{"formula": "W3Al", "sg": "P4/mmm", "xc": "DFT-r2SCAN", "shear elastic modulus [GPa]": 103, "elastic modulus [GPa]": 274}
{"formula": "TiRu3O8", "sg": "Immm", "xc": "DFT-r2SCAN", "shear elastic modulus [GPa]": 102, "elastic modulus [GPa]": 270}
{"formula": "GdAl31O48", "sg": "P1", "xc": "DFT-r2SCAN", "shear elastic modulus [GPa]": 151, "elastic modulus [GPa]": 376}
{"formula": "W2IrN", "sg": "P-6m2", "xc": "DFT-r2SCAN", "shear elastic modulus [GPa]": 198, "elastic modulus [GPa]": 506}
{"formula": "Zn32SiTe31", "sg": "P-4m2", "xc": "DFT-r2SCAN", "shear elastic modulus [GPa]": 22, "elastic modulus [GPa]": 56}
{"formula": "LiCoAl2", "sg": "Fm-3m", "xc": "DFT-r2SCAN", "shear elastic modulus [GPa]": 76, "elastic modulus [GPa]": 187}
{"formula": "K3Cr2V2F13", "sg": "I4/mmm", "xc": "DFT-r2SCAN", "shear elastic modulus [GPa]": 42, "elastic modulus [GPa]": 106}
{"formula": "SrAg6As2", "sg": "P4/mmm", "xc": "DFT-r2SCAN", "shear elastic modulus [GPa]": 23, "elastic modulus [GPa]": 62}